Computed values

compound  symmetry  system  theory  remark  result
HCoO2  R-3m  (10-10) surface, 4.1 Å film  DFT-LDA  -  theoretical energy band gap 0.0 eV
In8Sn3  C2/m  (110) surface, 4.3 Å film  WC  doubtful: it includes the strain energy of another functional's geometry  surface formation energy 0.6 J m-2
MgIn$_2$SnAs$_4$  I$\bar{4}$2m  calcium-for-magnesium substitution ($\mathrm{Ca_{Mg}}$), 1 in 4  DFT-LDA  -  theoretical energy of the lowest unoccupied state relative to the highest occupied state 0.018 eV
Zr$_2$Ni$_7$ (001) surface  C2/m  6.0 Å film  DFT (PBEsol)  -  WF 5.0 eV
MgZn$_7$S$_5$Se$_3$  Cm  tellurium-for-sulfur substitution ($\mathrm{Te_{S}}$) (site 3 of 5), 1 in 10  DFT (PBEsol)  -  theoretical widest band gap in the vicinity of the Fermi level 1.285 eV; theoretical energy of the lowest unoccupied state relative to the highest occupied state 1.285 eV
AuCu$_2$InSn$_4$  P$\bar{3}$m1  palladium-for-copper substitution ($\mathrm{Pd_{Cu}}$), 1 in 8  MS-B86bl  doubtful: it includes the strain energy of another functional's geometry  substitution energy E$_{sub}$ -1.2 eV
PdAsO4  I41md  -  SevenNet-0 (machine-learned potential)  -  enthalpy of formation -0.8 eV atom⁻¹
Sc$_6$Ag$_5$AuAl$_6$  P3  -  hybrid DFT (HSE06)  -  N(E) within ~0.4 eV of E$_F$ 0.269 states/eV per atom; mixing enthalpy with respect to P$\bar{6}$2c ScAuAl and P$\bar{6}$2c ScAgAl -4.748 meV atom⁻¹
Ba$_2$Ag$_6$In (10$\bar{1}$0) surface  P$\bar{3}$m1  10.9 Å film  BLYP  -  WF 1.4 eV
titanium monosulphide  P$\bar{6}$m2  gold-for-titanium substitution ($\mathrm{Au_{Ti}}$), 1 in 18  DFT (PBEsol)  -  N(E) within ~0.4 eV of E$_F$ 0.406 states/eV per atom
L12 Pt3In  Pm-3m  Sb substituting for Pt, 1 in 24  DFT-LDA  -  N(E) within ~0.4 eV of E$_F$ 0.477 states/eV per atom
CaF2-type platinum dialuminide  -  -  AM05  -  N(E) within ~0.4 eV of E$_F$ 0.387 states/eV per atom
A15 Nb$_3$Pt  -  yttrium-for-niobium substitution ($\mathrm{Y_{Nb}}$), 1 in 24  DFT (r2SCAN)  -  N(E) within ~0.4 eV of E$_F$ 0.969 states/eV per atom
CoPt$_3$Cu$_3$  R3m  -  DFT (r2SCAN)  -  net magnetization 0.3 Bohr magnetons per atom
Li2O  Fm-3m  Cr substituting for Li, 1 in 32  PBEsol+SOC  -  total spin magnetic moment of the cell 5 μB; highest spin moment of any atom 3.881 μB; maximum absolute site-resolved orbital moment m$_{orb}$ 0.011 μB
Th7Te12  P-6  neutral C interstitial, 38-atom cell, Te-rich  PET-MAD-S 1.6 (machine-learned potential)  -  defect formation energy -0.2 eV
Sc3Rh2In3  P-62m  (10-10) surface, 12.8 Å film  DFT (r2SCAN)  -  mean distance to the closest neighbouring atom 2.733 Å; film thickness measured between the outermost atomic centers 11.42 Å; shortest interatomic contact 2.544 Å
Cu$_2$AgInTiSe$_4$  P$\bar{4}$2m  -  DFT-LDA  -  enthalpy of formation -0.3 eV atom⁻¹
HfTi$_3$Cu$_2$ (110) surface  P4mm  6.3 Å film  DFT (PBEsol)  -  N(E) within ~0.2 eV of E$_F$ 1.549 states/eV per atom
Ge$_2$ZrF$_8$  C2/m  freestanding sheet, 3 layers  vdW-DF3-opt2  doubtful  average electron effective mass 2.87 m₀
D019 Ni$_3$In  -  zirconium-for-indium substitution ($\mathrm{Zr_{In}}$), 1 in 6  PET-OMat-S (machine-learned potential)  -  substitution energy E$_{sub}$ -1.6 eV
Ca$_2$AgGaN (001) surface  P2$_1$/m  22.1 Å film  hybrid DFT (HSE06)  doubtful: it includes the strain energy of another functional's geometry  surface formation energy 0.5 J m-2
In$_4$AlP$_4$Sb  I$\bar{4}$m2  -  hybrid DFT (HSE06)  -  theoretical smallest direct gap 1.040 eV
Ti$_2$TaNbC$_4$  I4/mmm  phosphorus-for-carbon substitution ($\mathrm{P_{C}}$) (next to 2 Nb, 2 Ta and 2 Ti), 1 in 16  DFT (r2SCAN)  -  lattice parameter a 4.469 Å; lattice constant c 8.841 Å; mean dopant–neighbour distance over the 6 closest atoms 2.368 Å; change in cell volume per atom 3.193 %
LiSrBi (100) surface  Pnma  12.1 Å film  PET-OMat-S (machine-learned potential)  doubtful: the cells may differ in a second way, such as a distortion that only some of them made, so their differences needn't come from the stated change  surface formation energy 0.7 J m-2
MgYAl$_4$  P$\bar{3}$m1  -  hybrid DFT (HSE06)  -  N(E) within ~0.4 eV of E$_F$ 0.388 states/eV per atom
CrMoAs$_2$ (110) surface  Pmc2$_1$  11.6 Å film  PBEsol+DMFT  -  maximum PM-phase persistent d-shell moment 2.000 μB; largest instantaneous d-shell magnetic moment 2.698 μB
Na$_5$MoNO$_4$  Cmcm  sulfur-for-nitrogen substitution ($\mathrm{S_{N}}$), 1 in 4  DFT (PBEsol)  -  total spin magnetic moment of the cell 1 μB
AgHg$_2$GaS$_4$  I$\bar{4}$2m  copper-for-silver substitution ($\mathrm{Cu_{Ag}}$), 1 in 4  DFT (PBEsol)  -  substitution energy E$_{sub}$ -0.1 eV
MgIr2Sn2  -  (10-10) film, about 12 Å thick (on the ordered crystal's own axes)  hybrid DFT (HSE06)  -  WF 4.6 eV
TcF2Cl2  Cmmm  neutral Tc-on-Cl antisite, 30-atom cell  rVV10  -  N(E) within ~0.4 eV of E$_F$ 0.811 states/eV per atom
YNi2B2C  I4/mmm  (100) surface, 3.5 Å film  DFT (r2SCAN)  -  WF 4.3 eV